{"compound": "monoclinic Cs₆GaBAs₄", "space_group": "C2, No. 5", "method": "PBEsol+D3(BJ)", "energy of mixing from Cs3BAs2 and Cs3GaAs2 in the C2/c structure [meV/atom]": 8.971}